| Compound | Space group | Case | Theory | Remark | Highest optical phonon frequency at Γ [cm-1] |
|---|---|---|---|---|---|
| B11 ZrAg | P4/nmm | -1% biaxial strain in the (100) plane | PET-OMAD-S (machine-learned potential) | without LO-TO splitting | 214 |